[r²SCAN] Be2Hg3SSe4 (R3m) (remark: doubtful: the gap is so narrow that the bands may be inverted): hole effective mass m_h* harmonically averaged over directions = 0.107 m_e
[r²SCAN] Na2H4InO4Br (P4/nmm, tetragonal): hole effective mass m_h* harmonically averaged over directions = 1.456 m_e
[LDA] CdAlNO (Pmc21, orthorhombic), on the lattice of ZnAlNO (remark: doubtful): hole effective mass m_h* harmonically averaged over directions = 0.926 m_e
[GGA-PBEsol] potassium calcium zirconium selenide (K2CaZrSe4) (P2/m, monoclinic): hole effective mass m_h* harmonically averaged over directions = 0.408 m_e